DFT results

| Crystal | Symmetry | Method | Mean atomic volume [Å3/atom] |
|---|---|---|---|
| ScHf₃Zn₄ | Pmmm | r2SCAN meta-GGA | 17.8 |